{"compound": "sulvanite-type Cu3VTe4", "space_group": "P-43m", "method": "PBEsol", "E_form [eV/atom]": -0.2}
{"compound": "ZrLiNaF6", "space_group": "P312, no. 149", "method": "r2SCAN", "low-frequency dielectric constant": 8}
{"compound": "Pt3SnS6Se2", "space_group": "P3m1, no. 156", "method": "MACE-MPA-0+D3(BJ) (machine-learned potential)", "remark": "without LO-TO splitting", "highest-frequency Γ mode without LO–TO splitting [1/cm]": 330}
{"compound": "ScNa2O6I", "space_group": "R-3, no. 148", "method": "HSE06", "cell parameter a [Å]": 5.472, "c-axis lattice parameter [Å]": 13.44, "crystal density [g/cm3]": 4.485, "average distance from each atom to its closest neighbor [Å]": 1.983}
{"compound": "Ba4Zn2SbAsBi2", "space_group": "Cm", "system": "on the lattice of Sr4Zn2SbAsBi2", "method": "r²SCAN+D3(BJ)-ATM", "calculated band gap [eV]": 0.2}
{"compound": "Ti4GeSiC2", "space_group": "P-6m2, no. 187", "method": "PET-OMat-S (machine-learned potential)", "average volume per atom [Å3/atom]": 13}
{"compound": "Ti4ZrN4", "space_group": "I4/m", "system": "-1.5% biaxial strain in the (001) plane", "method": "GFN1-xTB (tight binding)", "strain energy [meV/atom]": 3.930, "average of the two in-plane principal stresses (tension taken as positive) [GPa]": -4.291}
{"compound": "Ga2Zr", "space_group": "Cmcm, no. 63", "method": "LDA", "electronic density of states near the Fermi level (within about 0.2 eV) [states/eV per atom]": 0.613}
{"compound": "SrNbNO2", "space_group": "I4cm", "system": "-0.5% uniaxial strain along [110]", "method": "r2SCAN", "strain energy [meV/atom]": 0.253, "tension-positive uniaxial stress [GPa]": -1.225}
{"compound": "Sn7Ge6PbSi2", "space_group": "Pm, no. 6", "method": "HISS", "calculated band gap [eV]": 0.0}
{"compound": "antiperovskite Ca3NBi", "space_group": "Pm-3m", "system": "at 1 GPa", "method": "PBEsol", "remark": "without LO-TO splitting", "highest-frequency Γ mode without LO–TO splitting [1/cm]": 309}
{"compound": "PtPd3", "space_group": "Cmmm", "method": "optPBE-vdW", "wavenumber of the lowest-lying optical phonon at the Brillouin zone centre (negative if imaginary) [1/cm]": 95.68}
{"compound": "BiCaAu", "space_group": "F-43m, no. 216", "method": "r2SCAN", "calculated band gap [eV]": 0.0}
{"compound": "Ba2OsBiO6", "space_group": "R-3", "system": "+1.5% uniaxial strain along [1-100], other dimensions held", "method": "HSE06", "remark": "not the ground state", "calculated band gap [eV]": 2.1}
{"compound": "monoclinic aluminum orthoniobate", "space_group": "C2/m, no. 12", "method": "PBEsol", "E_form [eV/atom]": -2.9}
{"compound": "ErSBr", "space_group": "Pmmn, no. 59", "method": "rVV10", "remark": "doubtful", "cell parameter a [Å]": 4.093, "c-axis lattice parameter [Å]": 7.847}